Calculated properties

Task: estimate the rVV10 result for ThOHCl (space group R-3m).
Answer: volume 17.0 Å³ per atom

Q: What does HSE06 hybrid DFT give for a Bi_Sb center in Sc4Ge2Sb (space group I-42d) (1/4 substitution)?
A: The density of states within about 0.4 eV of the Fermi level is 0.644 states/eV per atom.

Q: What does r²SCAN+SOC give for a neutral H_i center in La5Zn3 (space group P4/mmm) (zinc-rich, 32 atoms/cell) (remark: doubtful: it includes the strain energy of another functional's geometry)?
A: The defect formation energy is -1.00 eV.

Q: What does HSE06 hybrid DFT give for a neutral v_Nb center (site 3 of 3) in TiNb5C3 (space group R3) (supercell of 36 atoms)?
A: The density of states within about 0.4 eV of the Fermi level is 0.453 states/eV per atom.

Q: What does r2SCAN meta-GGA give for a (1 0 1)-oriented surface of Zr4NiGa (space group P4/mcc) (8.2 Å thick layer)?
A: The work function is 3.59 eV.

Q: What does r²SCAN+D3(BJ) give for a (1 1 0)-oriented surface of Lu2Ge2O7 (space group C2/m) (10.7 Å thick layer)?
A: The electron affinity is 2.87 eV.

Task: estimate the GGA-PBEsol result for TaRuGe (space group P-6m2).
Answer: elastic Debye temperature 364.1 K

Q: What does GGA-PBEsol give for a Mo_Si center in stannite-type Cu2HgSiTe4 (1/5 substitution)?
A: The net spin moment of the cell is 1.973 μB and the largest spin moment on one atom is 1.264 μB.

Q: What does HSE06 hybrid DFT give for Se substituting for P (site 2 of 3) in In3Ga4P3As4 (space group Cm) (1 in 9) (remark: doubtful)?
A: The computed widest gap near the Fermi level is 0.369 eV.

Task: estimate the BLYP result for a (11-20) film of YPd2Sb (about 11 Å thick (on the ordered crystal's own axes)).
Answer: work function 3.50 eV

Q: What does HISS give for a (10-10)-oriented surface of La2Pd3Zn6 (space group P-62m) (19.8 Å thick layer) (remark: doubtful: it includes the strain energy of another functional's geometry)?
A: The surface energy is 1.09 J/m².

Q: What does r²SCAN+D3(BJ) give for Pt5S2Se6Te2 (space group Cm)?
A: The density of states within about 0.4 eV of the Fermi level is 0.232 states/eV per atom.

Task: estimate the HSE06 hybrid DFT result for NaScP2S6 (space group Fdd2).
Answer: computed widest gap near the Fermi level 3.836 eV and computed gap between filled and empty levels 3.836 eV

Q: What does r2SCAN meta-GGA give for a (11-20)-oriented surface of Hf3RhS6 (space group R-3) (12.1 Å thick layer)?
A: The density of states within about 0.2 eV of the Fermi level is 0.307 states/eV per atom.

Task: estimate the r2SCAN meta-GGA result for Cu2Ni3Sn2 (space group Cm).
Answer: volume 15.1 Å³ per atom

Q: What does HISS give for a (1 0 0)-oriented surface of Cd2SnSiP4 (space group I-4) (5.8 Å thick layer)?
A: The computed smallest direct gap is 1.742 eV.